Calculated properties

We ran DFT (r2SCAN) on γ-TaNO (+1.6% biaxial strain parallel to (100)) (remark: doubtful) and found that its m<sub>h</sub>* (harmonic average over directions) is 1.245 m_e.